LiBaAlBi2 (I-4m2, No. 119)
functional: PET-OMat-S (machine-learned potential)
volume: 30.7 Å³/atom

ordered Sn0.5Ge2.5C (R3m, No. 160), biaxial ε_∥ = -0.75%, (0001) plane
functional: TM
density of states within about 0.2 eV of the Fermi level: 0.098 states/eV per atom

Li3TaSe3S (Cm, No. 8)
functional: PBEsol
lowest optical phonon at the zone centre (negative if imaginary): 51.68 cm⁻¹
mean electronic relative permittivity: 4.861
long-wavelength refractive index (mean over directions): 2.205

BaCuGe3 (I4mm, No. 107)
functional: r2SCAN
resistivity times mean free path, ρλ (along c): 86.29 10⁻¹⁶ Ω m²

BeCu2PbSe4 (I-42m, No. 121)
functional: r²SCAN+SOC
density of states within about 0.2 eV of the Fermi level: 0.351 states/eV per atom

Ti3Nb3Au2 (R32)
functional: PBEsol
volume: 16.7 Å³/atom

WAl (P-1, No. 2)
functional: LDA
density of states within about 0.4 eV of the Fermi level: 0.502 states/eV per atom

Sn2ZrSe6 (R-3, No. 148), biaxial ε_∥ = -1.2%, (0001) plane
functional: r²SCAN-L
calculated smallest direct gap: 0.693 eV

Sc3Pd2Ag (P4/mmm, No. 123)
functional: HSE03
lowest optical phonon at the zone centre (negative if imaginary): 72.63 cm⁻¹

K2NbSbO6 (Fm-3m, No. 225), constrained to the K2NbBiO6 lattice
functional: vdW-DF3-opt1
calculated band gap: 1.46 eV

BaCaAg4Si4 (Cmmm)
functional: SCAN
remark: doubtful: it includes the strain energy of another functional's geometry
energy of formation: -0.26 eV/atom

GeO (germanium(II) oxide) (Pmn21, No. 31)
functional: r²SCANh
calculated smallest direct gap: 2.862 eV